DFT results

- gas-phase dissociation W(CO)5(py)⁺ → W(CO)5 + pyridine⁺, py: pyridine: ωB97M-V//ωB97X-D3(BJ) (remark: not checked against measurements; far from the other functionals) dissociation energy at 0 K 3.86 eV
- the gas-phase dissociation InCl2(iPr-amd)⁺ → InCl2⁺ + iPr-amd, iPr-amd: N,N'-diisopropylacetamidinato: ωB97M-V//ωB97X-D3(BJ) (remark: not checked against measurements) dissociation energy at 0 K 3.90 eV